Calculated properties

We ran ωB97M-V//ωB97X-D3(BJ) on the gas-phase protolysis Ni(CH2CHCH2)Cp + CH3CH2OH → Ni(CH2CHCH2)(CH3CH2O) + CpH (remark: this method missed its lab check on activation energies; the saddle lies below the separated products) and found that its ΔH‡ (298 K, singlet path, vs. separated reactants) is 82.2 kJ/mol.
We ran ωB97M-V//ωB97X-D3(BJ) on the protonolysis reaction Sn(CH₃)₃I(g) + HI(g) → Sn(CH₃)₂I₂(g) + CH₄(g) (remark: this method missed its lab check on activation energies) and found that its ΔH‡ (298 K, singlet path, vs. separated reactants) is 85.9 kJ/mol.